| compound | symmetry | case | theory | mean atomic volume of the crystalline phase from first-principles MD at 1500 K [Å^3/atom] |
|---|---|---|---|---|
| BC2P | I-42d | temperature: 1500, phases: crystal | DFT (r2SCAN) | 8.30 |